Within rVV10, triclinic gold oxychloride (space group P1̄) (remark: without LO-TO splitting) is found to have a highest phonon wavenumber at q = 0 (without LO–TO splitting) of 578 cm^-1.